Within DD-r2SCAN, the point defect Pt_{Al} in AlN (N↑ − N↓ equivalent to 3 μB at q = 0 and 2 μB at q = -1) is found to have a mass-weighted displacement ΔQ between charge states 0 and -1 of 2.03 amu^½ Å and a max. atomic displacement, 0/-1 of 0.16 Å. Within r2SCAN, Al on Hf's site next to a vacancy of O in monoclinic HfO2 (P21/c) (on the O site with 3 Hf neighbours at a mean 2.08 Å, net spin 0 μB at charge +1 and 1 μB at charge 0) is found to have a mass-weighted displacement ΔQ between charge states +1 and 0 of 3.38 amu^½ Å and a max. atomic displacement, +1/0 of 0.22 Å. Within r2SCAN, the point defect C_{Al} in α-Al2O3 (R-3c, no. 167) (N↑ − N↓ equivalent to 1 μB at q = 0 and 0 μB at q = -1) (remark: it has rearranged away from the named sites) is found to have a mass-weighted displacement ΔQ between charge states 0 and -1 of 2.53 amu^½ Å and a max. atomic displacement, 0/-1 of 0.33 Å. Within HISS, the point defect Hg_{Ge} in tetragonal GeO2 (N↑ − N↓ equivalent to 1 μB at q = -1 and 0 μB at q = -2) is found to have a mass-weighted displacement ΔQ between charge states -1 and -2 of 1.21 amu^½ Å and a max. atomic displacement, -1/-2 of 0.11 Å. The (V_{Zn} + F_{O}) complex in ZnO (N↑ − N↓ equivalent to 1 μB at q = 0 and 0 μB at q = -1) was studied in DD-r2SCAN, where its mass-weighted displacement ΔQ between charge states 0 and -1 equals 2.65 amu^½ Å and its max. atomic displacement, 0/-1 equals 0.17 Å. Within r2SCAN, the (V_{Si} + Mg_{Si}) complex in 4H-SiC (kk configuration on Si sites, total magnetic moment 0 μ_B for q = 0 and 1 μ_B for q = -1, metastable configuration for q = -1) (remark: the same atoms are lower as another defect; the spin is unsure; may be a broken-symmetry spin state) is found to have a mass-weighted displacement ΔQ between charge states 0 and -1 of 0.82 amu^½ Å and a max. atomic displacement, 0/-1 of 0.10 Å.